Computed values

crystal & case & theory & remark & nearest Ti neighbour distance from the H solute [Å] & Hirshfeld-projected local moment on the H impurity atom [Bohr magnetons] & Voronoi cell volume of the H solute [Å3] \\
\hline
H at the Cu(111)/Ti(0001) coincidence interface & most stable site, solute coverage 1 per 0.66 nm², surface-cell ratio 4:3, rotation angle 30°, Ti strain -0.6% and -0.6% & DFT-r2SCAN & an idealized interface, with no sites tried inside the Ti & 1.84 & 0.00 & 9.8 \\
interstitial H at the coincidence interface of B20 CoSi(001) with Ti(0001) & most stable site, solute coverage 1 per 1.15 nm², surface-cell ratio 6:15, rotation angle 0°, Ti strain 3.4% and -0.5% & DFT-r2SCAN & an idealized interface, with no sites tried inside the Ti; the partner has distorted; the host has moments that may be an artifact; the interface was relaxed in a higher electronic state & 1.85 & 0.01 & 10.7 \\